Calculated properties

crystal, symmetry, case, method, remark, result
HfTe3, P21/m, -, r²SCAN+rVV10, -, plasma frequency for light polarized along a 5.77 eV; b-axis plasma energy ħω_p 2.30 eV; plasma frequency along the c axis 1.12 eV; largest plasma energy ħω_p along any direction 5.77 eV
CsCl-type MgRh, -, -, DFT (PBEsol), -, formation energy -0.38 eV/atom
In6Si2O7, P-3, -, DFT (r2SCAN), -, bulk elastic modulus 27 GPa
TbZrPt6, "Fm-3m, no. 225", -, DFT (r2SCAN), -, "r2SCAN square-wire resistivity ρ (w = 8 nm, T = 300 K) 24.9 micro-ohm cm"
Zr3Co2In3, P-62m, -, DFT (r2SCAN), -, crystallographic density D_x 8.01 g/cm^3; energy relative to the most stable decomposition products -3 meV per atom; cohesive energy (E_coh) 4.61 eV/atom; density of states at the Fermi energy 0.50 per eV per atom
perovskite MnVO3, "Pnma, no. 62", -, "harmonic phonons (r²SCAN+U, with PBEsol+U's Born charges)", -, "lowest optical phonon frequency at Γ from r2SCAN+U (negative if imaginary) 85 cm-1; max. phonon frequency at q = 0 (r2SCAN+U, without NAC) 742 cm-1; minimum phonon frequency over cell-doubling q-points calculated with r2SCAN+U (negative values indicate imaginary modes) 80 cm-1; largest imaginary phonon frequency (r2SCAN+U, reported as negative, 0 if none) 0 cm-1; maximum phonon frequency ω_max calculated with r²SCAN+U 745 cm-1; average vibrational frequency from r2SCAN with a Hubbard U correction 345 cm-1"
ZrGa3, "I4/mmm, no. 139", -, anisotropic Eliashberg theory in r²SCAN, -, anisotropic Eliashberg T_c (r2SCAN) 0.0 K
chalcopyrite ZnGeAs2, "I-42d, no. 122", -, "a photodiode's simulation (drift-diffusion, with HSE06's gap and carriers and r²SCAN+rVV10's spectrum)", -, photodiode cut-off frequency 110.41 GHz; saturation current density J_sat 44937.3 A/cm²
TbAl2Ge2, P-3m1, (10-12) surface, r²SCAN+rVV10, -, surface energy per unit area 0.90 J m-2
K2Sb3Te6, C2/m, "wavelength: 633, thickness: 10", "r²SCAN+rVV10, for the best-conducting or the mean polarisation", above a zero of ε1 at 0.59 eV that is too damped to count, lowest plasmon energy (best-conducting or mean polarization) 6.29 eV
B33 HfPt, Cmcm, -, DFT (r2SCAN), -, crystallographic density D_x 16.63 g/cm^3; energy relative to the most stable decomposition products -139 meV per atom; cohesive energy (E_coh) 7.24 eV/atom; density of states at the Fermi energy 0.40 per eV per atom
BiAs, "R3m, no. 160", -, r²SCAN+D4, -, net magnetization 0.00 Bohr magnetons per atom